monoclinic YCN (space group C2/m), (010) facet, slab thickness = 9.3 Å
functional: DFT-PBEsol
E_vac − E_CBM: 2.66 eV